Computed values

Calculations on SiHCl/TaSi2(10-12) (Si-terminated) with RPBE//rev-vdW-DF2 (remark: the same calculation in rev-vdW-DF2 missed its lab check) yield a formation energy (against SiH4(g), HCl(g) and H2(g)) of -1.01 eV.
With vdW-DF2, we obtain for HfCp(NMe2)3 adsorbed on bare Pt(111) (molecular adsorption, coverage 0.94 nm⁻²) (remark: the same calculation in r2SCAN+rVV10 missed its lab check) an adsorption energy (negative if bound) of -1.59 eV.
With B2GP-PLYP-D3(BJ)//ωB97X-D3(BJ), we obtain for the gas-phase dissociation Zn(NHtBu)2 → Zn(NHtBu) + NHtBu (remark: not checked against measurements) a bond dissociation energy at 0 K of 3.43 eV.
Calculations on the GeH2(SiH3)-SiH3 + HO2⁻ reaction in aqueous solution (Ge–Si bond oxidation, SiGe cluster model) (non-concerted oxidation, 1 mol dm⁻³ etchant, no further explicit water molecules) with r²SCAN-D4/SMD//B3LYP-D4 (remark: this method missed its lab check; with so few waters the separated reactants lie too high, so the etchant seems too reactive; ωB97M-V's barriers for Ge and SiGe are far above those from measured etch rates) yield a Gibbs energy barrier at 25 °C (largest rise from the reactants or any minimum reached first, even off the path) of 25.2 kJ/mol and a log10 of the Eyring rate per bond in s⁻¹ (25 °C, 1 mol/L of etchant) of 8.4.
With HSE06-D3(BJ)//r²SCAN+rVV10, we obtain for the reaction O-[C5H13O2Si]* + HfCp(NMe2)3 → O-Hf(C5H5)(NMe2)2* + [C5H13O2Si]NMe2* (HfCp(NMe2)3 = (cyclopentadienyl)tris(dimethylamido)hafnium) at a full inhibitor layer of trimethoxy(propyl)silane (bound by Si(nPr)(OMe)3 + H* → SiC5H13O2* + CH4O; 2.5 per nm²), less one molecule per cell, on a-HfO2 with an OH site density of 6.7 sites/nm² (1.19 nm² supercell) (remark: not checked against measurements; a higher saddle may lie on the way; an unconfirmed saddle; one patch of a glass that a learned potential made) a transition-state energy (relative to the separated reactants) of 0.99 eV and an activation barrier (from the adsorbed state) of 2.13 eV.
Calculations on the W interstitial in monoclinic zirconium dioxide with DD-RSH-CAM (remark: a lower state may be missing; spin-orbit coupling matters here, and is left out; less sure for a partly filled d or f shell; this method missed its lab check) yield a transition level above valence band (+5/+3) of 2.88 eV, a transition level below conduction band (+5/+3) of 3.41 eV, a transition level above valence band (+3/+2) of 3.88 eV, a transition level below conduction band (+3/+2) of 2.40 eV, a transition level above valence band (+2/+1) of 4.46 eV and a transition level below conduction band (+2/+1) of 1.83 eV.
Calculations on Ce-doped polar orthorhombic ZrO2 (Pca2₁) with Ce on 3.12% of cation sites (fully relaxed, single Zr31CeO64 SQS) with PBEsol yield a lattice constant a of 5.265 Å, a lattice constant b of 5.064 Å and a lattice constant c of 5.084 Å.
With r²SCAN, we obtain for an O atom (bonded to 3 Ga; 3.45 Å from the defect) at an O vacancy holding two H (charge +2; as one H on metal and a hydroxyl; the missing O was bonded to 3 Ga; nearest metals Ga at 1.8 Å, Ga at 1.9 Å, Ga at 2.2 Å, Ga at 2.8 Å and Ga at 2.9 Å) in a-Ga2O3 (remark: such values missed their lab check; a learned potential made the glass) a quadrupole coupling C_Q of ¹⁷O of 5.96 MHz and a field-gradient asymmetry η of 0.35.
Calculations on an O atom (neighbours Zn at 2.04 Å (which has 4 O), In at 2.17 Å (5 O), In at 2.22 Å (5 O), In at 2.30 Å (4 O); 2.48 Å from the defect) at an O vacancy (charge +1; the missing O was bonded to 3 In; nearest metals In at 2.1 Å, In at 2.3 Å, In at 2.4 Å, Ga at 3.6 Å and Zn at 3.7 Å) in amorphous InGaZnO4 of low density (5.53 g/cm³) with r²SCAN (remark: a learned potential made the glass; this form is never the stable one in HSE06) yield a net s spin on the atom (in its PAW sphere) of 0.011 electrons and a net p spin on the atom (in its PAW sphere) of 0.061 electrons.
With a collision-limit estimate on r²SCAN-D4//PBE0-D3(BJ), we obtain for the gas-phase reaction NBr3 → NBr2 + Br (remark: not checked against measurements) a log10 of an upper bound on the high-pressure rate constant in s⁻¹ (200 °C) of 5.8, a log10 of an upper bound on the high-pressure rate constant in s⁻¹ (300 °C) of 7.7 and a log10 of an upper bound on the high-pressure rate constant in s⁻¹ (400 °C) of 9.0.
With transition-state theory on r²SCAN+rVV10, we obtain for bis(ethylcyclopentadienyl)ruthenium adsorbed on a full inhibitor layer of pyridine (bound by pyridine → C5H4N* + ½ H2; 4.6 per nm²) on bare Mo(110) (1.54 nm² cell) (remark: not checked against measurements; with estimated vibrations) a Arrhenius activation energy of molecular desorption (250 °C) of 0.66 eV, a log10 of the prefactor of molecular desorption in s⁻¹ (250 °C) of 18.2, a log10 of the rate constant of molecular desorption in s⁻¹ (150 °C) of 10.3, a log10 of the rate constant of molecular desorption in s⁻¹ (250 °C) of 11.9 and a log10 of the rate constant of molecular desorption in s⁻¹ (350 °C) of 12.9.
Calculations on free-standing puckered SnSe ML with Zn at one Sn site with dielectric-dependent range-separated hybrid r²SCAN (remark: no stable state was found at the charge between them; an unsure charge correction; a charge is only barely stable; such values missed their lab check) yield a transition level above valence band (+2/0) of 0.03 eV, a transition level below conduction band (+2/0) of 2.16 eV and a transition level relative to the vacuum level (+2/0) of -5.05 eV.
With r²SCAN, we obtain for an Au substitutional on Si in 4H-silicon carbide (site 2b, first coordination shell 4 × C, average site–C distance 1.89 Å) (remark: the spin is unsure) a local moment on the Au atom (charge +2, in its PAW sphere) of 0.18 μB, a local moment on the Au atom (charge +1, in its PAW sphere) of 0.36 μB, a local moment on the Au atom (charge 0, in its PAW sphere) of 0.56 μB, a local moment on the Au atom (charge -1, in its PAW sphere) of 0.41 μB and a local moment on the Au atom (charge -2, in its PAW sphere) of 0.22 μB.
Calculations on one Ar atom in Nb2O5 (amorphous) (most stable location in one simulation box, center-to-nearest-atom distance in undisturbed glass: 2.98 Å, shortest contact: Ar···O 3.15 Å) with r²SCAN on r²SCAN+rVV10 geometries (remark: not checked against measurements; a learned potential made the glass; bonds of the glass change) yield a solution energy (from the free gas, negative if bound) of -0.04 eV.
Calculations on V_O with 2 added F near the a-Al2O3/a-InGaZnO4 interface (5.1 Å into the a-Al2O3 from interface 1) with HSE06 (remark: one site in one model; not checked against measurements) yield a binding energy (positive if bound) relative to 2 free F atoms (charge 0 before and after) of 11.83 eV.
Calculations on an In atom (neighbours O at 2.05, 2.12, 2.19 and 2.24 Å; H at 1.89 and 1.94 Å; nearest metal Zn at 2.96 Å; 1.83 Å from the defect) at an O vacancy holding two H (charge +1; as two H on metals; the missing O was bonded to 1 In, 1 Ga and 2 Zn; nearest metals In at 1.8 Å, Zn at 2.2 Å, Zn at 2.2 Å, Ga at 2.3 Å and Zn at 3.5 Å) in amorphous In-Ga-Zn oxide (In:Ga:Zn = 2:1:1) with HSE06 on r²SCAN geometries (remark: a learned potential made the glass; the structure isn't a minimum in HSE06; this form is never the stable one in HSE06) yield a net s spin on the atom (in its PAW sphere) of -0.019 electrons, a net p spin on the atom (in its PAW sphere) of -0.009 electrons and a net d spin on the atom (in its PAW sphere) of 0.026 electrons.
With r²SCAN+rVV10, we obtain for polar orthorhombic (Pca21) HfO2 with Sr on 3.12% of the cation sites and compensating vacancies on 1.56% of the O sites ((111) layer, +3% biaxial strain, one quasi-random Hf31SrO63 structure, lowest polarization-inversion path found with no constraint on the path, 32 formula units) a volume per cation site (at the transition state) of 34.37 Å³ and a calculated band gap (at the transition state) of 4.54 eV.
Calculations on atomic N adsorbed on bare Rh(111) (coverage 1.01 per nm²) with rev-vdW-DF2 (remark: the same calculation in r2SCAN+rVV10 missed its lab check) yield an adsorption energy (negative if bound) of -5.64 eV and an adsorption energy (against half a free N2 molecule) of -0.48 eV.
With ωB97M-V//r²SCAN+rVV10, we obtain for the reaction O-H* + Hf(NMe2)4 → O-Hf(NMe2)3* + HNMe2 (Hf(NMe2)4 = tetrakis(dimethylamido)hafnium) at a full inhibitor layer of (3-aminopropyl)triethoxysilane (bound by APTES + H* → SiC7H18NO2* + C2H6O; 1.4 per nm²), less one molecule per cell, on amorphous SiO2 with 4.1 OH per nm² (1.45 nm² cell) (remark: not checked against measurements; one patch of a glass that a learned potential made; the slab has a lower form) a reaction energy (from the separated reactants to the adsorbed products) of -2.37 eV and a reaction energy (from the separated reactants to the separated products) of -1.85 eV.
With rev-vdW-DF2//r²SCAN+rVV10, we obtain for PH3 adsorbed on a free monolayer of h-BN (coverage 0.74 per nm², intact) (remark: not checked against measurements) an adsorption energy (negative if bound) of -0.18 eV.
With r²SCAN+rVV10, we obtain for the reaction MoOCl4 → MoCl4* + O* on bare Ta(110) slab (1.23 nm² supercell) a Mo-O distance at the transition state (a bond that the reaction breaks) of 2.86 Å and a lower bound on the transition state's imaginary frequency of 174 cm-1.
With r²SCAN ΔSCF on r²SCAN+rVV10 geometries, we obtain for an N atom (bonded to 2 C and Zr; one of 2 alike) of intact adsorbed ZrCp(NMe2)3 on Ru(0001), with a quarter layer of O in hcp hollows (2×2) (coverage 0.99 per nm²) (remark: not checked against measurements; the hole is probably overscreened in this small cell) a core-level N 1s binding-energy shift (relative to N bonded to 2 C and Zr in gaseous ZrCp(NMe2)3, after adding the adsorbate-free surface's work function) of 0.25 eV and a final-state (screening) part of the N 1s shift (relative to N bonded to 2 C and Zr in gaseous ZrCp(NMe2)3, after adding the adsorbate-free surface's work function) of -1.49 eV.
Calculations on Ge interstitial in a-SiO2 (charge +3, Fermi level at the gap centre, ⟨lowest-energy site⟩ averaged over the simulation cells) with HSE06 on r²SCAN geometries (remark: not checked against measurements; a learned potential made the glass; charge or spin leaves the guest in some cells; an electronic state is unsure; this method may prefer other sites) yield a solution energy (against a free Ge atom) of 4.11 eV.
With a collision-limit estimate on CCSD(T)//PBE0-D3(BJ), we obtain for the gas-phase reaction TiCl3I → TiCl3 + I (remark: not checked against measurements) a log10 of an upper bound on the high-pressure rate constant in s⁻¹ (200 °C) of -9.3, a log10 of an upper bound on the high-pressure rate constant in s⁻¹ (300 °C) of -4.8 and a log10 of an upper bound on the high-pressure rate constant in s⁻¹ (400 °C) of -1.6.